Simulation summary

| crystal | space group | theory | net spin moment [Bohr magnetons per atom] |
|---|---|---|---|
| GeScY | Cmcm | DFT-r2SCAN | 0.0 |